Calculated properties

SbRh3 [Pm-3m], -1.2% biaxial strain in the (001) plane; DFT (LDA); average volume per atom: 14.6 A^3/atom
TaCu [P4/nmm]; EAM (force field) (remark: doubtful: it relaxed to a cell whose proportions differ from the given one's by over 8%); B_0: 112 GPa
Ag3CuCl4 [I-42m], +3.6% biaxial strain in the (100) plane; MACE-MPA-0 (machine-learned potential); E_strain: 3.072 meV atom⁻¹; average in-plane normal stress (+ tensile, − compressive): 0.564 GPa
tetragonal Ti₆In₂N [P4/mmm]; DFT (PBEsol); lowest zone-center optical phonon frequency (negative if imaginary): 120.5 cm^-1; phonon-limited basal-plane resistivity at 300 K: 113.6 μΩ·cm; phonon-limited resistivity along the c axis at 300 K: 147.7 μΩ·cm; e-ph coupling constant: 0.638; average distance an electron travels between collisions at 300 K: 1.642 nm